Calculated properties

r²SCAN+rVV10 predicts that the reaction C11H19O2* + H2O → Hthd + OH* at a full inhibitor layer of 2,2,6,6-tetramethyl-3,5-heptanedione (enol) (bound by Hthd + OH* → C11H19O2* + H2O; 1.7 per nm²) on a-HfO2 (6.7 OH/nm²) (simulation cell cross-section 1.19 nm²) (remark: crowded by its periodic images; one patch of a glass that a learned potential made) has a Bader charge of the reacting Hf atom at the transition state of 2.72 e and a Bader charge of the reacting H atom at the transition state of 0.65 e.
r²SCAN+rVV10 gives the reaction HfCl4 → HfCl3* + Cl* at a full inhibitor layer of diethyl disulfide (bound by Et2S2 → 2 C2H5S*; 2.7 per nm²), less one molecule per cell, on clean Cu(111) (simulation cell cross-section 1.48 nm²) (remark: the inhibitors move aside, over an unknown barrier; the reference layer relaxed to a lower form) a Bader charge of the reacting Hf atom at the transition state of 2.25 e and a Bader charge of the reacting Cl atom at the transition state of -0.58 e.
r²SCAN+rVV10 predicts that the reaction HfCl4 → HfCl3* + Cl* at a full inhibitor layer of aniline (bound by aniline → C6H6N* + H*; 3.6 per nm²) on CoSi2(111) (bare, Si-Co-Si termination) (simulation cell cross-section 1.10 nm²) has a Bader charge of the reacting Hf atom at the transition state of 2.27 e and a Bader charge of the reacting Cl atom at the transition state of -0.63 e.
r²SCAN+rVV10 predicts that the reaction HfCl4 → HfCl3* + Cl* at a full inhibitor layer of phenol (bound by phenol → C6H5O* + ½ H2; 2.7 per nm²), less one molecule per cell, on bare W(110) (1.48 nm² cell) has a Bader charge of the reacting Hf atom at the transition state of 1.85 e and a Bader charge of the reacting Cl atom at the transition state of -0.64 e.